## Hf15SiO32 (space group P1)
r²SCAN results
conduction-band density-of-states effective mass: 3.4 m_e
CB effective density of states at 300 K: 1.6e+20 cm^-3
energy difference between the first and second conduction bands: 0.08 eV
hole effective mass: 4.6 m_e
hole density-of-states effective mass: 6.7 m_e
effective density of states at the valence band edge at 300 K: 4.3e+20 cm^-3

## orthorhombic C5H2N4 (space group Pca21)
r2SCAN+rVV10 results
conduction-band density-of-states effective mass: 7.8 m_e
CB effective density of states at 300 K: 5.5e+20 cm^-3
energy difference between the first and second conduction bands: 0.00 eV
hole effective mass: 3.4 m_e
hole density-of-states effective mass: 3.6 m_e
effective density of states at the valence band edge at 300 K: 1.7e+20 cm^-3

## triclinic MnP4O11 (space group P-1)
r2SCAN+U results
conduction-band density-of-states effective mass: 0.48 m_e
CB effective density of states at 300 K: 8.2e+18 cm^-3
E(next same-spin CB) − E(lowest CB): 1.18 eV
energy distance to the bottom of the conduction band of opposite spin: 0.01 eV
hole density-of-states effective mass: 17 m_e
effective density of states at the valence band edge at 300 K: 1.8e+21 cm^-3

## tetragonal Ra2ZrSe4 (space group I4/mmm)
r2SCAN+rVV10 results
conduction-band density-of-states effective mass: 0.86 m_e
CB effective density of states at 300 K: 2e+19 cm^-3
energy difference between the first and second conduction bands: 0.86 eV
hole effective mass: 0.92 m_e
hole density-of-states effective mass: 2.9 m_e
effective density of states at the valence band edge at 300 K: 1.2e+20 cm^-3

## orthorhombic DyAgZrS4 (space group Imma)
r²SCAN results
conduction-band density-of-states effective mass: 0.43 m_e
CB effective density of states at 300 K: 7e+18 cm^-3
energy difference between the first and second conduction bands: 0.24 eV
hole effective mass: 0.57 m_e
hole density-of-states effective mass: 0.74 m_e
effective density of states at the valence band edge at 300 K: 1.6e+19 cm^-3

## Ba2LaAlSe5 (space group Cmc21)
r2SCAN+rVV10 results
conduction-band density-of-states effective mass: 0.90 m_e
CB effective density of states at 300 K: 2.1e+19 cm^-3
energy difference between the first and second conduction bands: 0.08 eV
hole effective mass: 0.90 m_e
hole density-of-states effective mass: 1.4 m_e
effective density of states at the valence band edge at 300 K: 4.2e+19 cm^-3

## tetragonal RbK2VO4 (space group I-42m)
r²SCAN results
conduction-band density-of-states effective mass: 2.7 m_e
CB effective density of states at 300 K: 1.1e+20 cm^-3
energy difference between the first and second conduction bands: 0.17 eV
hole effective mass: 7.1 m_e
hole density-of-states effective mass: 13 m_e
effective density of states at the valence band edge at 300 K: 1.2e+21 cm^-3

## monoclinic Na3ErY2S6 (space group C2/m)
r²SCAN results
conduction-band density-of-states effective mass: 1.4 m_e
CB effective density of states at 300 K: 4.3e+19 cm^-3
energy difference between the first and second conduction bands: 0.41 eV
hole effective mass: 1.1 m_e
hole density-of-states effective mass: 2.1 m_e
effective density of states at the valence band edge at 300 K: 7.5e+19 cm^-3

## tetragonal BaSbS2F (space group P4/nmm)
r²SCAN results
conduction-band density-of-states effective mass: 1.1 m_e
CB effective density of states at 300 K: 3.1e+19 cm^-3
energy difference between the first and second conduction bands: 0.00 eV
hole effective mass: 0.14 m_e
hole density-of-states effective mass: 0.97 m_e
effective density of states at the valence band edge at 300 K: 2.4e+19 cm^-3

## monoclinic In2RuI8 (space group C2/m)
r2SCAN+rVV10 results
conduction-band density-of-states effective mass: 1.3 m_e
CB effective density of states at 300 K: 3.6e+19 cm^-3
energy difference between the first and second conduction bands: 0.31 eV
hole effective mass: 5.1 m_e
hole density-of-states effective mass: 4.9 m_e
effective density of states at the valence band edge at 300 K: 2.7e+20 cm^-3

## Ca2BiTaO6 (space group P21/m)
r²SCAN results
conduction-band density-of-states effective mass: 0.83 m_e
CB effective density of states at 300 K: 1.9e+19 cm^-3
energy difference between the first and second conduction bands: 0.10 eV
hole effective mass: 0.62 m_e
hole density-of-states effective mass: 0.67 m_e
effective density of states at the valence band edge at 300 K: 1.4e+19 cm^-3

## monoclinic K3CrBr6 (space group P21/c)
r2SCAN+U+rVV10 results
conduction-band density-of-states effective mass: 5.1 m_e
CB effective density of states at 300 K: 2.9e+20 cm^-3
E(next same-spin CB) − E(lowest CB): 0.00 eV
energy distance to the bottom of the conduction band of opposite spin: 1.55 eV
hole effective mass: 11 m_e
hole density-of-states effective mass: 13 m_e

## orthorhombic CH6ClNO (space group Pbcm)
r2SCAN+rVV10 results
conduction-band density-of-states effective mass: 0.75 m_e
CB effective density of states at 300 K: 1.6e+19 cm^-3
energy difference between the first and second conduction bands: 0.46 eV
hole effective mass: 1.5 m_e
hole density-of-states effective mass: 2.5 m_e
effective density of states at the valence band edge at 300 K: 9.8e+19 cm^-3

## orthorhombic SrSn2Se4 (space group I222)
r2SCAN+rVV10 results
conduction-band density-of-states effective mass: 1.0 m_e
CB effective density of states at 300 K: 2.7e+19 cm^-3
energy difference between the first and second conduction bands: 0.55 eV
hole effective mass: 0.91 m_e
hole density-of-states effective mass: 2.9 m_e
effective density of states at the valence band edge at 300 K: 1.2e+20 cm^-3

## orthorhombic Cu2FeGeS4 (space group Pmn21)
r²SCAN results
conduction-band density-of-states effective mass: 15 m_e
CB effective density of states at 300 K: 1.5e+21 cm^-3
E(next same-spin CB) − E(lowest CB): 0.00 eV
hole effective mass: 4.1 m_e
hole density-of-states effective mass: 7.8 m_e
effective density of states at the valence band edge at 300 K: 5.5e+20 cm^-3

## monoclinic Ag2HgSnTe2Se2 (space group C2)
r2SCAN+rVV10 results
conduction-band density-of-states effective mass: 0.073 m_e
CB effective density of states at 300 K: 5e+17 cm^-3
energy difference between the first and second conduction bands: 1.92 eV
hole effective mass: 0.68 m_e
hole density-of-states effective mass: 1.2 m_e
effective density of states at the valence band edge at 300 K: 3.4e+19 cm^-3

## βII-Li2CoSiO4
r2SCAN+U results
conduction-band density-of-states effective mass: 17 m_e
CB effective density of states at 300 K: 1.8e+21 cm^-3
E(next same-spin CB) − E(lowest CB): 0.00 eV
hole effective mass: 15 m_e
hole density-of-states effective mass: 12 m_e
effective density of states at the valence band edge at 300 K: 1.1e+21 cm^-3

## triclinic C12H12N4O4Zn (space group P-1)
r2SCAN+rVV10 results
conduction-band density-of-states effective mass: 4.4 m_e
CB effective density of states at 300 K: 2.3e+20 cm^-3
energy difference between the first and second conduction bands: 0.00 eV
hole effective mass: 20 m_e
hole density-of-states effective mass: 14 m_e
effective density of states at the valence band edge at 300 K: 1.3e+21 cm^-3

## orthorhombic LiTiO(AsO4) (space group Pnma)
r²SCAN results
conduction-band density-of-states effective mass: 22 m_e
CB effective density of states at 300 K: 2.6e+21 cm^-3
energy difference between the first and second conduction bands: 0.00 eV
hole effective mass: 3.1 m_e
hole density-of-states effective mass: 5.1 m_e
effective density of states at the valence band edge at 300 K: 2.9e+20 cm^-3

## tetragonal Li2EuGeO4 (space group I-42m)
r²SCAN results
conduction-band density-of-states effective mass: 0.42 m_e
CB effective density of states at 300 K: 6.8e+18 cm^-3
E(next same-spin CB) − E(lowest CB): 1.29 eV
energy distance to the bottom of the conduction band of opposite spin: 0.07 eV
hole density-of-states effective mass: 41 m_e
effective density of states at the valence band edge at 300 K: 6.5e+21 cm^-3

## rhombohedral Li3Y3VS8 (space group R-3m)
r²SCAN results
conduction-band density-of-states effective mass: 7.7 m_e
CB effective density of states at 300 K: 5.4e+20 cm^-3
E(next same-spin CB) − E(lowest CB): 0.00 eV
hole effective mass: 20 m_e
hole density-of-states effective mass: 9.1 m_e
effective density of states at the valence band edge at 300 K: 6.9e+20 cm^-3

## triclinic Cu2NiTi3(PO4)6 (space group P1)
r2SCAN+U results
conduction-band density-of-states effective mass: 5.7 m_e
CB effective density of states at 300 K: 3.4e+20 cm^-3
E(next same-spin CB) − E(lowest CB): 0.31 eV
energy distance to the bottom of the conduction band of opposite spin: 1.94 eV
hole effective mass: 12 m_e
hole density-of-states effective mass: 5.3 m_e

## triclinic CeHf3O8 (space group P-1)
r²SCAN results
conduction-band density-of-states effective mass: 39 m_e
CB effective density of states at 300 K: 6.2e+21 cm^-3
energy difference between the first and second conduction bands: 0.00 eV
hole effective mass: 3.9 m_e
hole density-of-states effective mass: 6.8 m_e
effective density of states at the valence band edge at 300 K: 4.5e+20 cm^-3

## CoPd3O6 (space group Cmmm)
r2SCAN+U results
conduction-band density-of-states effective mass: 3.1 m_e
CB effective density of states at 300 K: 1.4e+20 cm^-3
E(next same-spin CB) − E(lowest CB): 0.03 eV
hole effective mass: 1.4 m_e
hole density-of-states effective mass: 4.1 m_e
effective density of states at the valence band edge at 300 K: 2.1e+20 cm^-3

## orthorhombic KCa2Br5 (space group Immm)
r2SCAN+rVV10 results
conduction-band density-of-states effective mass: 0.39 m_e
CB effective density of states at 300 K: 6.1e+18 cm^-3
energy difference between the first and second conduction bands: 0.26 eV
hole effective mass: 6.1 m_e
hole density-of-states effective mass: 8.2 m_e
effective density of states at the valence band edge at 300 K: 5.9e+20 cm^-3

## monoclinic KTlTiO3 (space group C2/c)
r²SCAN results
conduction-band density-of-states effective mass: 1.1 m_e
CB effective density of states at 300 K: 2.8e+19 cm^-3
energy difference between the first and second conduction bands: 0.09 eV
hole effective mass: 1.3 m_e
hole density-of-states effective mass: 3.5 m_e
effective density of states at the valence band edge at 300 K: 1.6e+20 cm^-3

## monoclinic KPO3 (space group P21/c)
r²SCAN results
conduction-band density-of-states effective mass: 0.55 m_e
CB effective density of states at 300 K: 1e+19 cm^-3
energy difference between the first and second conduction bands: 0.93 eV
hole effective mass: 39 m_e
hole density-of-states effective mass: 19 m_e
effective density of states at the valence band edge at 300 K: 2.1e+21 cm^-3

## monoclinic SrCa2(TeO3)3 (space group P21)
r²SCAN results
conduction-band density-of-states effective mass: 3.6 m_e
CB effective density of states at 300 K: 1.7e+20 cm^-3
energy difference between the first and second conduction bands: 0.14 eV
hole effective mass: 4.9 m_e
hole density-of-states effective mass: 3.9 m_e
effective density of states at the valence band edge at 300 K: 1.9e+20 cm^-3

## orthorhombic Rb2SnP2 (space group Ibam)
r2SCAN+rVV10 results
conduction-band density-of-states effective mass: 2.9 m_e
CB effective density of states at 300 K: 1.2e+20 cm^-3
energy difference between the first and second conduction bands: 0.03 eV
hole effective mass: 1.4 m_e
hole density-of-states effective mass: 1.6 m_e
effective density of states at the valence band edge at 300 K: 4.9e+19 cm^-3

## hexagonal HoAl3C3 (space group P63/mmc)
r²SCAN results
conduction-band density-of-states effective mass: 0.83 m_e
CB effective density of states at 300 K: 1.9e+19 cm^-3
energy difference between the first and second conduction bands: 0.17 eV
hole effective mass: 0.36 m_e
hole density-of-states effective mass: 0.52 m_e
effective density of states at the valence band edge at 300 K: 9.5e+18 cm^-3

## RbAuSiH6 (space group P1)
r²SCAN results
conduction-band density-of-states effective mass: 1.6 m_e
CB effective density of states at 300 K: 4.9e+19 cm^-3
energy difference between the first and second conduction bands: 0.53 eV
hole effective mass: 6.2 m_e
hole density-of-states effective mass: 10 m_e
effective density of states at the valence band edge at 300 K: 8.3e+20 cm^-3

## YTa3O9 (space group P21/m)
r²SCAN results
conduction-band density-of-states effective mass: 1.3 m_e
CB effective density of states at 300 K: 3.7e+19 cm^-3
energy difference between the first and second conduction bands: 0.12 eV
hole effective mass: 3.1 m_e
hole density-of-states effective mass: 9.5 m_e
effective density of states at the valence band edge at 300 K: 7.3e+20 cm^-3